Calculations on AgNaC$_{2}$ (P4/mmm, #123) with GGA-PBEsol yield an electron effective mass of 0.34 m_e.